First-principles data

Cu2Ag6Zn3Si2 (Pmma, no. 51) by r²SCAN → shear modulus μ 32 GPa, Young's modulus of elasticity 88 GPa
LuBiO3 (R3c, no. 161) by r²SCAN → shear modulus μ 31 GPa, Young's modulus of elasticity 79 GPa
RuAs4 (P21/c, no. 14) by r2SCAN+rVV10 → shear modulus μ 80 GPa, Young's modulus of elasticity 196 GPa
magnesium telluride (MgTe) (Fm-3m, no. 225) by r2SCAN+rVV10 → shear modulus μ 35 GPa, Young's modulus of elasticity 86 GPa
CrTiN2 (R-3m) by r²SCAN → shear modulus μ 193 GPa, Young's modulus of elasticity 472 GPa
ZnAl5 (P63/mmc, no. 194) by r²SCAN → shear modulus μ 42 GPa, Young's modulus of elasticity 109 GPa
In2AlN3 (Cmc21, no. 36) by r²SCAN → shear modulus μ 77 GPa, Young's modulus of elasticity 200 GPa
ZnGeN2 (I-42d) by r2SCAN+rVV10 → shear modulus μ 103 GPa, Young's modulus of elasticity 261 GPa
NaTl2ScF6 (Fm-3m, no. 225) by r²SCAN → shear modulus μ 23 GPa, Young's modulus of elasticity 60 GPa
MgZnNiO3 (P3m1) by r²SCAN → shear modulus μ 96 GPa, Young's modulus of elasticity 248 GPa
Y3InCN (P63mc, no. 186) by r²SCAN → shear modulus μ 53 GPa, Young's modulus of elasticity 133 GPa
Na2InGaGe4 (Cc, no. 9) by r²SCAN → shear modulus μ 34 GPa, Young's modulus of elasticity 84 GPa
ZrNb3Ge2 (I4mm, no. 107) by GGA-PBEsol → shear modulus μ 67 GPa, Young's modulus of elasticity 178 GPa
BaAg2GeTe4 (I222, no. 23) by r2SCAN+rVV10 → shear modulus μ 13 GPa, Young's modulus of elasticity 33 GPa
K2NaMoO3F3 (R3) by r2SCAN+rVV10 → shear modulus μ 29 GPa, Young's modulus of elasticity 74 GPa
TiV2Pt (P42/mmc, no. 131) by r²SCAN → shear modulus μ 105 GPa, Young's modulus of elasticity 267 GPa
LiTaIrGa (F-43m, no. 216) by r2SCAN+rVV10 → shear modulus μ 96 GPa, Young's modulus of elasticity 248 GPa
MgZnTiGeN4 (I-4, no. 82) by r²SCAN → shear modulus μ 75 GPa, Young's modulus of elasticity 196 GPa
PbTi2GeW2O12 (Pc, no. 7) by r²SCAN → shear modulus μ 64 GPa, Young's modulus of elasticity 163 GPa
Ca3Mg2Cu2As4 (P-3m1, no. 164) by r²SCAN → shear modulus μ 45 GPa, Young's modulus of elasticity 109 GPa
YWO3N (P41, no. 76) by r²SCAN → shear modulus μ 40 GPa, Young's modulus of elasticity 109 GPa
Nb2CH (P-3m1, no. 164) by GGA-PBEsol → shear modulus μ 154 GPa, Young's modulus of elasticity 381 GPa
As2O2Se (P1, no. 1) by r2SCAN+rVV10 → shear modulus μ 10 GPa, Young's modulus of elasticity 25 GPa
trivanadium heptoxide (V3O7) (I4/mmm, no. 139) by r²SCAN → shear modulus μ 69 GPa, Young's modulus of elasticity 182 GPa
WMn2P12 (C2/c, no. 15) by r²SCAN → shear modulus μ 134 GPa, Young's modulus of elasticity 312 GPa
Zn2TeO5 (Cmcm, no. 63) by r²SCAN → shear modulus μ 53 GPa, Young's modulus of elasticity 141 GPa
Y4AuN3 (R-3m, no. 166) by GGA-PBEsol → shear modulus μ 76 GPa, Young's modulus of elasticity 192 GPa
Ca2HfZrS6 (P21/c, no. 14) by r²SCAN → shear modulus μ 43 GPa, Young's modulus of elasticity 108 GPa
Ag4CdP12 (P21/c, no. 14) by r²SCAN → shear modulus μ 29 GPa, Young's modulus of elasticity 76 GPa
Hf3ZnN (Cmcm, no. 63) by r²SCAN → shear modulus μ 104 GPa, Young's modulus of elasticity 256 GPa
calcium iodide (CaI2) (P-3m1, no. 164) by r2SCAN+rVV10 → shear modulus μ 8 GPa, Young's modulus of elasticity 20 GPa
Zr2CCl2 (P-3m1, no. 164) by r2SCAN+D4 → shear modulus μ 28 GPa, Young's modulus of elasticity 71 GPa